Computed values

Compound  Space group  Theory  λ at the reflectance dip [nm]  Reflectance at the dip minimum [%]
Ca2Au3Ga  Fmmm  r²SCAN  590  54
Ba₂Sr  No. 71  r²SCAN  460  46
Ta4GaC2As  P-6m2  r²SCAN  520  46
Sc₂Mg₂Ag₂AuTl  No. 115  r²SCAN  540  40
BaRhGa₆  No. 123  r²SCAN  460  50
La₇Sn  No. 225  r²SCAN  630  67
Y3N2S  P63/mmc  r²SCAN  480  8
Sr2Ag3AuSb4  P-4m2  r²SCAN+rVV10  640  36
YIr₃Al₂  No. 191  r²SCAN  650  56
BaTiRhP₂  No. 119  r²SCAN  640  32
YNi₂Sn₂  No. 129  r²SCAN  480  38
Rh₂MnAl  No. 123  r²SCAN  430  43
Ba₄Bi₃ScO₁₂  No. 229  r²SCAN  410  12
Mg₉GaSn₂  No. 123  r²SCAN  470  74
Sc6C2OS3  C2/m  r²SCAN  710  14
Sc2CoSn6  Cmmm  r²SCAN  460  53
Rb₃Au₇  No. 65  r²SCAN  720  30
CuPd₂O₄  No. 227  r²SCAN+U  460  35
Sc3Bi  I4/mmm  r²SCAN  430  41
Ag₂Al₅  No. 166  r²SCAN  530  78
LaPt₃As  No. 107  r²SCAN  610  36
Ag₂Sb₃Te₃Se₂  No. 139  r²SCAN+rVV10  420  66
NdIr₂B₂  No. 70  r²SCAN  700  35
Cu5Sn2S7  C2  r²SCAN  460  20
BiPuO4  I41/amd  r²SCAN+U  660  14
rock-salt lutetium monotelluride  -  r²SCAN+rVV10  440  8
La₂Zn₄SnGe₃  No. 115  r²SCAN  450  58
Ca₂CuAuN  No. 11  r²SCAN  640  34
ordered IrGe₀.₅Si₀.₅  No. 14  r²SCAN  680  36
LaRh₂GaP  No. 129  r²SCAN  550  41
La₂YCu₆  No. 191  r²SCAN  490  40
Cu₆TiNbTe₈  No. 115  r²SCAN+rVV10  440  33